Calculations on trigonal sodium europium double molybdate in P-3m1, no. 164 (U: 5, valence: 3) with r2SCAN+U, with Eu³⁺ and U = 5 eV yield a band gap with the 4f electrons by r2SCAN+U of 2.55 eV. Calculations on trigonal Th2AsON in P3m1, no. 156 with HSE06 hybrid DFT yield a volume of 19.7 Å³ per atom. Calculations on tetragonal Cs2SrTl4Bi2 in I4/mmm, no. 139 with GGA-PBE yield a calculated band gap of 0.19 eV. With GGA-PBE, we obtain for rhombohedral caesium hexafluoroantimonate in R-3m, no. 166 an energy of formation of -2.57 eV per atom. With GGA-PBE, we obtain for tetragonal CrSeI in I41md, no. 109 a volume of 26.8 Å³ per atom. Calculations on orthorhombic Nb2BN in Cmcm, no. 63 with r2SCAN meta-GGA yield a net moment of 0.00 μB per atom. Calculations on cubic Rb2LiMoCl6 in Fm-3m, no. 225 with r2SCAN+U+rVV10 yield a density of 3.25 g/cm³ and an energy above competing phases of -20 meV/atom. Calculations on trigonal NaAgTiF6 in P-31c, no. 163 (compare: mixture) with PBEsol against the same mixture yield an energy in PBEsol above the mixture of its competing phases of 30 meV per atom. With r2SCAN meta-GGA, we obtain for Li13Ni2N4 in P3m1 an energy of formation of -0.34 eV per atom. With r2SCAN meta-GGA, we obtain for monoclinic K2CS3 in C2/c, no. 15 a volume of 32.4 Å³ per atom. With r2SCAN meta-GGA, we obtain for tetragonal LaFeSn2 in P4/nmm, no. 129 a net moment of 0.00 μB per atom. With r2SCAN meta-GGA, we obtain for Ta2NiC2 in I4/mmm an energy of formation of -0.59 eV per atom. Calculations on trigonal HfZr2Se4S2 in P-3m1, no. 164 with r2SCAN+rVV10 yield a volume of 24.5 Å³ per atom. With RPBE against the same mixture, we obtain for cubic KNa2Sb in Fm-3m, no. 225 (compare: mixture) an energy in RPBE above the mixture of its competing phases of 17 meV per atom. With r2SCAN meta-GGA, we obtain for CoZnGe in Imm2 a largest atomic moment of 0.49 μB, a magnetisation of 0.05 T and a size of the spin polarisation at Fermi level of 14 %. Calculations on orthorhombic Cs2SrMgBi2 in Pmc21, no. 26 with r2SCAN+rVV10 yield a net moment of 0.00 μB per atom. Calculations on hexagonal CaNi3B2 in P6222, no. 180 with GGA-PBE yield a density of 6.00 g/cm³, an energy above competing phases of 8 meV/atom, a cohesive energy of 5.13 eV/atom and a states at Fermi level of 0.34 per eV per atom. Calculations on HfTaRh2 in I4/mmm with GGA-PBE yield an energy of formation of -0.57 eV per atom. With HSE06 hybrid DFT, we obtain for orthorhombic silver antimony disulfide in Fdd2, no. 43 a calculated band gap of 1.03 eV. Measurements on AgSbS2 (phase not stated) find a band gap of 1.72 eV. With r2SCAN+rVV10, we obtain for orthorhombic AgInOCl2 in Pmmn, no. 59 a net moment of 0.00 μB per atom. Calculations on hexagonal Lu2In in P63/mmc, no. 194 with r2SCAN meta-GGA yield a calculated band gap of 0.00 eV. Calculations on orthorhombic Cs2TaO2N in Cmcm, no. 63 with r2SCAN meta-GGA yield a volume of 21.4 Å³ per atom. Calculations on BiInS3 in Pnma with r2SCAN+rVV10 yield a net moment of 0.00 μB per atom. With HSE06 under pressure (with r2SCAN's cells and pressures), we obtain for cubic Rb2AgIrBr6 in Fm-3m, no. 225 a HSE06 gap's slope with the logarithm of the volume of -0.06 eV and a least direct HSE06 gap's slope with the logarithm of the volume of -0.06 eV.